Computed values

1. 2H-CuGaO₂ (P6₃/mmc), under uniaxial strain of +2% in the [0001] direction: GGA-PBEsol lowest zone-centre optic mode frequency (negative when imaginary) 54.05 1/cm, direction-averaged optical dielectric constant 6.019, zero-frequency electronic refractive index (directional average) 2.453
2. Mg5PbSSe5 (R3): DFT-LDA volume per atom 26.6 Å³/atom
3. LaAsO₃ (R3m): DFT-LDA (remark: doubtful: it relaxed to a cell whose proportions differ from the given one's by over 8%) Debye temperature derived from elastic moduli 205.4 K
4. NiAg5In4 (C2/m), +1.2% biaxial strain in the (001) plane: HSE electronic density of states near the Fermi level (within about 0.2 eV) 0.360 states/eV per atom, mean biaxial stress (tension positive) 0.964 GPa
5. Sc₃InAlN₅ (R3m), under 6 GPa pressure: MS2 computed band-gap energy 1.18 eV
6. La2TaNbO8 (P-1): r²SCAN hole effective mass m_h* harmonically averaged over directions 1.938 m_0
7. C₉H₅N (P1̄), under 3 GPa pressure: HSE06+D3(BJ) (remark: doubtful: the cell isn't fully relaxed) average electron effective mass 2.52 m_0
8. ScGeNO2 (I212121): TM computed band-gap energy 1.51 eV
9. Cu2ZnIn2S5 (Cm): HSE computed smallest direct gap 1.221 eV
10. BaCuSbTe₃ (P2₁/m): GGA-PBEsol volume per atom 31.5 Å³/atom
11. NiAs-type BaO (P63/mmc), -0.8% biaxial strain in the (11-20) plane: TASK median energy of optical transitions 9.728 eV
12. Y₄Sb₃Bi (P2/c): DFT-LDA (remark: doubtful: it includes the strain energy of another functional's geometry) configurational energy (I4/mmm ordering taken as zero) -1.466 meV per atom